First-principles data

Compound	Symmetry	Functional	Result
C₁₄H₁₂ClNO₃	P-1, No. 2	r2SCAN+rVV10	N 2p orbital occupancy per atom 3.6; centroid of the occupied N 2p PDOS (E_VBM = 0) -5.92 eV; Cl 3p orbital occupancy per atom 5.1; centroid of the occupied Cl 3p PDOS (E_VBM = 0) -3.22 eV
NiRe2O8·4H2O	P-1	r2SCAN+U+rVV10	H 1s orbital occupancy per atom 0.3; centroid of the occupied H 1s PDOS (E_VBM = 0) -6.94 eV
Sr₆PtN	C2/m, No. 12	r2SCAN+rVV10	Pt 5d orbital occupancy per atom 9.6; centroid of the occupied Pt 5d PDOS (E_F = 0) -3.01 eV; N 2p orbital occupancy per atom 4.9; centroid of the occupied N 2p PDOS (E_F = 0) -2.11 eV
TiNiPd₂	P4/mmm, No. 123	r²SCAN	Ti 3d orbital occupancy per atom 2.7; centroid of the occupied Ti 3d PDOS (E_F = 0) -3.20 eV; Ni 3d orbital occupancy per atom 8.9; centroid of the occupied Ni 3d PDOS (E_F = 0) -2.10 eV; Pd 4d orbital occupancy per atom 9.2; centroid of the occupied Pd 4d PDOS (E_F = 0) -4.27 eV
Cs₂KLaCl₆	P2₁/c, No. 14	r2SCAN+rVV10	Cs 5p orbital occupancy per atom 6.0; centroid of the occupied Cs 5p PDOS (E_VBM = 0) -5.60 eV; K 3p orbital occupancy per atom 6.0; centroid of the occupied K 3p PDOS (E_VBM = 0) -10.59 eV; La 5d orbital occupancy per atom 1.6; La 4f orbital occupancy per atom 0.2
Rb₅ErHfMo₆O₂₄	R-3c, No. 167	r²SCAN	Rb 4p orbital occupancy per atom 6.0; centroid of the occupied Rb 4p PDOS (E_VBM = 0) -8.04 eV; Er 5d orbital occupancy per atom 1.1; centroid of the occupied Er 5d PDOS (E_VBM = 0) -2.57 eV; Hf 5d orbital occupancy per atom 1.7; centroid of the occupied Hf 5d PDOS (E_VBM = 0) -3.14 eV
chromium monogermanide (CrGe)	P2₁3, No. 198	r²SCAN	Cr 3d orbital occupancy per atom 5.1; centroid of the occupied Cr 3d PDOS (E_F = 0) -2.25 eV; Ge 4s orbital occupancy per atom 1.4; centroid of the occupied Ge 4s PDOS (E_F = 0) -8.99 eV; Ge 4p orbital occupancy per atom 2.8; centroid of the occupied Ge 4p PDOS (E_F = 0) -3.91 eV
CrPd₁₄In	P4/mmm, No. 123	r²SCAN	In 5p orbital occupancy per atom 2.0; centroid of the occupied In 5p PDOS (E_F = 0) -3.81 eV
Ba₃Mn₂TaO₉	C2/m, No. 12	r2SCAN+U	O 2p orbital occupancy per atom 5.1; centroid of the occupied O 2p PDOS (E_VBM = 0) -2.68 eV
CaTa4N6	Cmcm	r²SCAN	Ta 5d orbital occupancy per atom 3.0; centroid of the occupied Ta 5d PDOS (E_F = 0) -4.74 eV; N 2p orbital occupancy per atom 4.2; centroid of the occupied N 2p PDOS (E_F = 0) -4.90 eV
BaNiCuGa	R3m	r²SCAN	Ba 5p orbital occupancy per atom 6.0; centroid of the occupied Ba 5p PDOS (E_F = 0) -14.07 eV; Ni 3d orbital occupancy per atom 9.0; centroid of the occupied Ni 3d PDOS (E_F = 0) -1.62 eV; Cu 3d orbital occupancy per atom 9.7; centroid of the occupied Cu 3d PDOS (E_F = 0) -3.29 eV
ScZr₂Ga₉	P4/mmm, No. 123	r²SCAN	Ga 4p orbital occupancy per atom 2.0; centroid of the occupied Ga 4p PDOS (E_F = 0) -4.15 eV
InRuSbO6	P42nm	r²SCAN	Sb 5s orbital occupancy per atom 0.8; centroid of the occupied Sb 5s PDOS (E_VBM = 0) -9.19 eV; Sb 5p orbital occupancy per atom 1.1; centroid of the occupied Sb 5p PDOS (E_VBM = 0) -5.92 eV; O 2p orbital occupancy per atom 4.9; centroid of the occupied O 2p PDOS (E_VBM = 0) -3.88 eV
NaInGe₂O₆ pyroxene	-	r²SCAN	In 5s orbital occupancy per atom 0.5; centroid of the occupied In 5s PDOS (E_VBM = 0) -5.09 eV; In 5p orbital occupancy per atom 0.7; centroid of the occupied In 5p PDOS (E_VBM = 0) -3.38 eV; Ge 4s orbital occupancy per atom 0.6; centroid of the occupied Ge 4s PDOS (E_VBM = 0) -7.18 eV
LaAsO	P2₁/m, No. 11	r²SCAN	As 4p orbital occupancy per atom 3.4; centroid of the occupied As 4p PDOS (E_F = 0) -2.81 eV; O 2p orbital occupancy per atom 4.7; centroid of the occupied O 2p PDOS (E_F = 0) -3.93 eV
BaPd₅Au₇	Imm2, No. 44	r²SCAN	Ba 5p orbital occupancy per atom 6.0; centroid of the occupied Ba 5p PDOS (E_F = 0) -12.94 eV; Pd 4d orbital occupancy per atom 9.4; centroid of the occupied Pd 4d PDOS (E_F = 0) -2.30 eV; Au 5d orbital occupancy per atom 9.8; centroid of the occupied Au 5d PDOS (E_F = 0) -3.95 eV